DFT results

When a surface Hf atom (bonded to 7 O and H; 2.0 Å below the adsorbate-free surface's top heavy atom) beside intact adsorbed SiH3(NMe2) on hydroxylated monoclinic HfO2(-111) surface (2.3 terminal OH/nm², 2.3 bridging OH/nm²) (coverage 0.76 per nm²) is calculated with PBEsol ΔSCF on r2SCAN+rVV10 geometries (remark: its lab check passed, but had no case like this; less sure for a transition metal in a compound), the Hf 4f7/2 chemical shift referenced to the substrate's own Hf 4f7/2 line is 0.09 eV.